Computed values

At the hybrid DFT (HSE06) level, Sc₅Al₂N₇ (R3̄m) (under biaxial strain of +0.5% in the (0001) plane) shows a theoretical min. direct gap of 2.487 eV.
At the r²SCAN+D4 level, ZnMg3S3Se (R3m) (+1.5% biaxial strain in the (11-20) plane, other dimensions held) shows a strain energy Es of 4.408 meV per atom and a mean in-plane stress σ∥ (positive = tensile) of 2.034 GPa.
According to DFT (r2SCAN), RbSiH₂ (C2) has a mean atomic volume of 24.2 Å3/atom.
At the DFT-PBEsol level, Zr₂NTe (P6₃/mmc) shows a second-order elastic constant C33 of 270.9 GPa, a second-order elastic constant C44 of 100.7 GPa, a ν (Hill average) of 0.260, a longitudinal sound velocity vl (polycrystalline) of 5.832 km/s, an isotropic aggregate VS of 3.323 km/s and a θD from elastic constants of 426.5 K.
At the PBEsol+DMFT level, NiPd₃Zn₄As₄ (P4̄3m) shows a theoretical bandgap of 0.00 eV.
According to hybrid DFT (HSE06), TaRh2 (Cmmm) (-1.6% biaxial strain in the (001) plane) has a theoretical bandgap of 0.00 eV.
At the DFT (r2SCAN) level, LiScSSe (P3m1) shows a second-order elastic constant C13 of 25.55 GPa, a second-order elastic constant C33 of 85.10 GPa, a second-order elastic constant C44 of 5.11 GPa and a ν (Hill average) of 0.348.
At the DFT-PBEsol level, Fr₃CsPt₂H₄ (Amm2) (under biaxial strain of -1.5% in the (100) plane) (remark: without LO-TO splitting) shows a highest phonon wavenumber at q = 0 (without LO–TO splitting) of 1996 cm-1.
At the r²SCAN+D3(BJ) level, ZrPt₂S₂Se₄ (C2/m) shows an enthalpy of formation of -0.85 eV atom⁻¹.
At the MACE-MPA-0+D3(BJ) (machine-learned potential) level, ordered K₀.₅Na₀.₅BaBr₃ (R3) shows a Voigt–Reuss–Hill shear modulus of 3.92 GPa, a modulus of elasticity (Hill average) of 10.76 GPa, a second-order elastic constant C11 of 22.95 GPa, a second-order elastic constant C12 of 14.22 GPa, a second-order elastic constant C13 of 10.49 GPa and a second-order elastic constant C33 of 14.55 GPa.
According to DFT (r2SCAN), Rb₃AsSe₄ (I4̄3m) has an enthalpy of formation of -0.96 eV atom⁻¹.
According to DFT-PBEsol, Y₂LuAlO (P4/mmm) (pressure: 5 GPa) (remark: without LO-TO splitting) has a highest phonon wavenumber at q = 0 (without LO–TO splitting) of 480 cm-1.
According to SevenNet-l3i5+D3(BJ) (machine-learned potential), BiSbOS₂ (P4/nmm) (under biaxial strain of +1.5% in the (001) plane) has a mean atomic volume of 20.8 Å3/atom.
At the PBEsol on HSE06 bands+SOC level, ZrRhAs (F4̄3m) shows an electron mobility (directional average, 300 K) of 136.7 cm² V⁻¹ s⁻¹ and a directionally averaged hole mobility at 300 K of 227.5 cm² V⁻¹ s⁻¹.
According to DFT (r2SCAN), In₅AlP₅As (P3m1) has a lowest ω_opt(Γ) (< 0 if imaginary) of 34.70 cm-1, an average κL at 300 K of 24.01 W/m-K, a lattice contribution to the thermal conductivity normal to the c axis at 300 K of 27.98 W/m-K and a mean phonon thermal conductivity κph at 300 K, excluding phonon-isotope scattering of 24.09 W/m-K.
At the DD-r²SCANH level, ordered Ga₀.₂Al₀.₈N (I4/m) (+1.5% uniaxial strain parallel to [001]) shows a theoretical bandgap of 5.31 eV.